Simulation summary

CF2C(O)CC(O)O on Cu(111); rev-vdW-DF2; shortest bond from adsorbate O to surface Cu: 2.01 Å; shortest bond from adsorbate C to surface Cu: 1.97 Å; longest O-C bond length within the adsorbate: 1.36 Å; longest C-C bond length within the adsorbate: 1.49 Å; C-F bond length within the adsorbate: 1.31 Å